DFT results

GGA-PBEsol predicts that K1 Li1 Nb1 O6 Ta1 (space group F4̄3m) has an electron band mass of 0.39 m_e.
DFT-LDA predicts that a freestanding sheet of alpha-platinic oxide (space group P3̄m1) (thickness of 2 layers) has an electron band mass of 1.00 m_e.
vdW-DF predicts that Ga1 In1 S2 (space group R3m) has an electron band mass of 0.16 m_e.
DFT-LDA gives ZrTiCl8 (space group P2) an electron band mass of 4.18 m_e.
GGA-PBE predicts that HfSnGeSiO8 (space group P-1) has an electron band mass of 0.33 m_e.
GGA-PBEsol gives ScGa2AlO6 (space group R3) an electron band mass of 0.36 m_e.
PBE+D3(BJ) predicts that BaSnF₄ (barium tin tetrafluoride) (space group P4/nmm) has an electron band mass of 0.65 m_e.
GGA-PBEsol predicts that zincblende indium monophosphide (space group F4̄3m) has an electron band mass of 0.05 m_e. As measured, InP (F-43m) has an electron mass of 0.077 m_e (conductivity).
DFT-LDA predicts that In1 N2 Sc1 (space group Pmmn) has an electron band mass of 0.67 m_e.
r²SCAN predicts that a freestanding sheet of Mo3 S1 Se2 Te3 has an electron band mass of 0.57 m_e.
DFT-LDA gives Al2 As1 P1 (space group R3m) an electron band mass of 0.31 m_e.
DFT-LDA predicts that a freestanding sheet of Mn1 P2 S2 Se4 Sn1 has an electron band mass of 1.20 m_e.
PBE+D3(BJ) gives a freestanding sheet of S1 Se1 W1 (space group P3̄m1) (thickness of 4 layers) an electron band mass of 0.54 m_e.
DFT-LDA predicts that B4 N3 P1 (space group Cm) has an electron band mass of 0.43 m_e.
GGA-PBE predicts that Ca1 O6 Sn1 Sr1 Ti1 (space group I4̄) has an electron band mass of 0.66 m_e.
r²SCAN+rVV10 gives SnBiSbTe4 (space group P21/m) an electron band mass of 0.13 m_e.
DFT-LDA predicts that SnGeSi2O8 (space group C2) has an electron band mass of 0.54 m_e.
RPBE+D3 predicts that Si2Se3S (space group Cm) has an electron band mass of 0.67 m_e.
r²SCAN predicts that As3 O12 Pb2 Sb1 (space group P312) has an electron band mass of 0.40 m_e.
WC gives Na4TiSnO6 (space group C2) an electron band mass of 0.73 m_e.
PBE+D3(BJ) gives Bi₂Te₃ (dibismuth tritelluride) (space group R3̄m) (remark: doubtful: the gap is so narrow that the bands may be inverted) an electron band mass of 0.08 m_e. Measurements on it find an electron mass of 0.58 m_e (tetradymite, density-of-states).
optB88-vdW gives a freestanding sheet of Bi3 Sb1 Se1 Te5 (space group Cm) (thickness of 3 layers) an electron band mass of 0.12 m_e.
GGA-PBE predicts that Bi1 Na2 O6 Sb1 (space group R3) has an electron band mass of 0.42 m_e.
PBEsol+D3 gives In8 S7 Se1 (space group Cm) an electron band mass of 0.20 m_e.
GGA-PBEsol gives Ba2N2C2S2ICl (space group Pm) an electron band mass of 1.45 m_e.
r²SCAN+D3(BJ) predicts that Al2 As4 In3 P1 (space group P1) has an electron band mass of 0.08 m_e.
GGA-PBEsol predicts that Lu2 O6 Sc1 Y1 (space group R3) has an electron band mass of 0.51 m_e.
DFT-LDA predicts that Cl1 Ga1 Te1 (space group Pnnm) has an electron band mass of 0.26 m_e.
PBE+D3(BJ) predicts that a sheet of AlCl3 (space group C2/m) (3 layers) has an electron band mass of 1.20 m_e.
r²SCAN+rVV10 gives a freestanding sheet of CdI₂ (cadmium diiodide) (space group R3m) (thickness of 3 layers) an electron band mass of 0.45 m_e.
r²SCAN+rVV10 predicts that InTe (indium(II) telluride) (space group P6₃/mmc) has an electron band mass of 0.27 m_e. Experimentally, InTe (tetragonal, I4/mcm) has an electron mass of 0.09 m_e.
PBE+D3 predicts that InGaSSe (space group P3m1) has an electron band mass of 0.13 m_e.